Computed values

crystal & space group & case & functional & result \\
\hline
LaAuGaAl$_{2}$ & - & film, in (100) orientation,, film thickness ca. 9 Å, Miller indices {100} in the underlying tetragonal lattice, Sn substitution at the outermost Al positions & BEEF-vdW & DOS near E$_{F}$ (about ±0.2 eV) 0.417 states/eV per atom \\
tetragonal La$_{2}$Sb(100) & I4/mmm, tetragonal & 9.1 Å thick film & PET-MAD-S 1.6 (machine-learned potential) & surface energy per unit area 0.8 J m-2 \\